{"formula": "gas-phase dissociative ionization e⁻ + RhCp(CO)(PH3) → Rh(CO)(PH3)⁺ + Cp + 2 e⁻", "xc": "B2GP-PLYP-D3(BJ)//ωB97X-D3(BJ)", "remark": "not checked against measurements; a ground state's spin is unsure", "0 K thermochemical threshold energy [eV]": 11.01}
{"formula": "gas-phase dissociative electron attachment e⁻ + BF3(OMe2) → BF2(OMe2)⁻ (as loosely held pieces) + F", "xc": "r²SCAN-D4//ωB97X-D3(BJ)", "remark": "not checked against measurements", "0 K thermochemical threshold energy [eV]": 6.63}
{"formula": "gas-phase DI channel e⁻ + MoHF2 → 2e⁻ + MoF2⁺ + H", "xc": "r²SCAN-D4//ωB97X-D3(BJ)", "remark": "not checked against measurements", "0 K thermochemical threshold energy [eV]": 11.54}
{"formula": "the gas-phase ion-pair formation e⁻ + SnMe3(OMe) → SnMe3⁺ + OCH3⁻ + e⁻", "xc": "ωB97M-V//ωB97X-D3(BJ)", "remark": "not checked against measurements", "0 K thermochemical threshold energy [eV]": 8.31}
{"formula": "dissociative ionization of gaseous Ge(NH2)4 by electron impact to give Ge(NH2)3 + NH2⁺ + 2 e⁻", "xc": "PBE0-D3(BJ)//ωB97X-D3(BJ)", "remark": "not checked against measurements", "0 K thermochemical threshold energy [eV]": 14.70}
{"formula": "gas-phase dissociative electron attachment e⁻ + HfMe(NMe2) → HfMe + NMe2⁻", "xc": "CCSD(T)//ωB97X-D3(BJ)", "remark": "not checked against measurements; the spin-orbit correction may lower a closed shell slightly too much", "0 K thermochemical threshold energy [eV]": 3.59}
{"formula": "SiH2(NSi2H6) + H⁺ + 2e⁻ channel in the electron ionization of gas-phase SiH3(NSi2H6)", "xc": "PBE0-D3(BJ)//ωB97X-D3(BJ)", "remark": "not checked against measurements", "0 K thermochemical threshold energy [eV]": 17.31}
{"formula": "gas-phase ion-pair formation e⁻ + SeMe(NCO) → SeMe⁺ + NCO⁻ + e⁻", "xc": "CCSD(T)//ωB97X-D3(BJ)", "remark": "not checked against measurements", "0 K thermochemical threshold energy [eV]": 7.90}